Compound & Symmetry & System & Theory & Remark & Result \\
\hline
alpha-GeSe & Pnma & [010] axis strained uniaxially by +1.5% & DFT (r2SCAN) & - & m_e* 0.25 mₑ \\
KLi3S2 & R-3m & - & DFT (r2SCAN) & - & harmonic mean of the directional hole effective masses 1.269 mₑ \\
orthorhombic PbS & Amm2 & under biaxial strain of +0.5% in the (001) plane & PET-OMAD-S (machine-learned potential) & doubtful: it relaxed to a cell whose proportions differ from the given one's by over 8% & energy relative to the unstrained structure 0.124 meV atom⁻¹; average in-plane stress (σ_xx + σ_yy)/2 (tensile > 0) 0.135 GPa \\
monoclinic BiTeSe3 & P21/m & P = 1.5 GPa & DFT (r2SCAN) & - & density of states within about 0.2 eV of the Fermi energy 0.307 states/eV per atom \\